Computed values

Within r2SCAN on a learned potential's paths, oxygen vacancy migration in ordered Hf₀.₇₅Zr₀.₂₅O₂ in P1̄, no. 2 (ion charge: -2, path: the easiest) is found to have a migration barrier of 0.80 eV. Within r2SCAN, B migration by the vacancy mechanism in SiC (4H, on Si's site, paired with a vacancy of Si, charge -2, unpaired electrons: 3) (remark: this method missed its lab check) is found to have a migration energy barrier E_m within the (0 0 1) plane of 3.39 eV. Within HSE06, Geᵢ migration in corundum Al₂O₃ (q = +4) is found to have a three-dimensional migration energy of 3.41 eV. Na migration by the interstitial mechanism in GeO2 (α-quartz, charge +1) was studied in CCSD(T) embedded in RPA+ (remark: 1 of the search's elastic bands or relaxations gave no result, which could hide a lower path; this method missed its lab check), where its migration barrier along [0 0 1] equals 0.09 eV. Within r2SCAN on a learned potential's paths, O migration by the vacancy mechanism in α-Ga2O3 in R-3c (charge: -2, path: the easiest) is found to have a migration barrier of 1.39 eV. Within r2SCAN on a learned potential's paths, copper vacancy migration in chalcopyrite CuInS₂ (ion charge: 1, path: the easiest) is found to have a migration barrier of 1.17 eV. Within RPA+ on HSE06's orbitals, Bᵢ migration in zinc-blende GaP (q = +1) is found to have a three-dimensional diffusion barrier of 0.83 eV. Si migration by the vacancy mechanism in ZrO2 (monoclinic, on Zr's site, paired with a vacancy of Zr, charge -4) was studied in HSE06 (remark: In earlier runs, with structures that HSE06 relaxed itself, its barrier was 4.60 eV, so r2SCAN's may not suit this or the later methods; this method missed its lab check), where its migration energy barrier E_m within the (0 1 1̄) plane equals 4.87 eV. Within HSE06, Crᵢ migration in zinc-blende ZnS (q = +1, unpaired electrons: 5) (remark: this method missed its lab check) is found to have a three-dimensional diffusion barrier of 0.57 eV. Within HSE06, Mo migration by the interstitial mechanism in ZnO (wurtzite, charge +3, unpaired electrons: 3) (remark: In r2SCAN a form with the displaced host atom further from the guest, or the host further rearranged, lies up to 0.2 eV below the lowest compact form; this method missed its lab check) is found to have a migration energy barrier E_m within the (0 0 1) plane of 1.13 eV. Mgᵢ migration in monoclinic HfO₂ (q = +2) was studied in r2SCAN, where its 2D migration barrier in the (1̄ 0 2) plane equals 2.73 eV and its upper-bound estimate of the three-dimensional migration energy barrier equals 2.77 eV. Within HSE06 on a learned potential's paths, arsenic vacancy migration in Sr₃Al₂As₄ in C2/c, no. 15 (ion charge: -3, path: the easiest) is found to have a migration barrier of 0.90 eV.